Calculated properties

formula; space group; case; method; remark; result
Hf3Co4Ga; No. 123; -; PBEsol+DMFT; -; "largest paramagnetic-state d-shell local moment at long times 0.332 μB; largest instantaneous d-electron local moment 1.449 μB; quasiparticle mass enhancement factor m*/mb 1.517"
Sb7AlN4P4; P3m1; -; HSE06; doubtful: the smearing may have much effect on the result; calculated energy gap 0.23 eV
NiGaSe2; P-4m2; at 1.5 GPa; r2SCAN; -; "a-axis length 3.804 angstrom; c-axis lattice parameter 5.651 angstrom; density ρ 5.816 g cm⁻³; average nearest-neighbor distance ⟨dNN⟩ 2.337 angstrom; distance from gallium to the closest atom in its first coordination shell 2.438 angstrom; distance from Ga to its farthest first-shell neighbor 2.438 angstrom"
Rb5RhSeO2; No. 123; -; r2SCAN+SOC; -; calculated energy gap 1.54 eV
trigonal selenium; -; under uniaxial strain of +4.5% in the [11-20] direction; rev-vdW-DF2; -; wavenumber of the lowest-lying optical phonon at the Brillouin zone centre (negative if imaginary) 118.0 1/cm
C8H18N4O6; No. 14; -; r2SCAN+D3(BJ); doubtful; direction-averaged hole mass mh (harmonic mean) 6.642 m_e
Mg5HgS4Te2; No. 156; -; MS0; -; calculated energy gap 0.85 eV
RaSrSTe; No. 160; -; PBEsol; -; "wavenumber of the lowest-lying optical phonon at the Brillouin zone centre (negative if imaginary) 67.95 1/cm; mean high-frequency relative permittivity 5.692; direction-averaged n(0) 2.386; ne − no -0.003"